Simulation summary

Task: estimate the r²SCAN result for Ac2Lu2Te3S3 (#8).
Answer: electron effective mass m* 0.45 m0

Task: estimate the r2SCAN+D3(BJ)-ATM result for SrMgSe4 (#23).
Answer: electron effective mass m* 0.38 m0

Q: What does r2SCAN+D3(BJ) give for LiCd2InSe2S2 (#42)?
A: The electron effective mass m* is 0.19 m0.

Task: estimate the r2SCAN+D3(BJ) result for InGaB2N4 (I-42m).
Answer: electron effective mass m* 0.28 m0

Task: estimate the GGA-PBEsol result for Cd2YPO6 (#148).
Answer: electron effective mass m* 0.33 m0

Task: estimate the HSE result for LaGaSe2 (#6).
Answer: electron effective mass m* 0.40 m0

Task: estimate the r²SCAN result for Ag2Al2Se3S (#5).
Answer: electron effective mass m* 0.18 m0

Q: What does r2SCAN+D3(BJ) give for RbScGeBr6 (#149) (remark: doubtful)?
A: The electron effective mass m* is 6.91 m0.

Q: What does r2SCAN+SOC give for SrCaNI (#164)?
A: The electron effective mass m* is 0.70 m0.

Q: What does AM05 give for K2Sb2STe2Se (P1)?
A: The electron effective mass m* is 0.42 m0.

Q: What does GGA-PBEsol give for Al2Ga3N3O3 (#25)?
A: The electron effective mass m* is 0.27 m0.

Q: What does DFT-LDA give for PdPbCl6 (R-3m)?
A: The electron effective mass m* is 0.33 m0.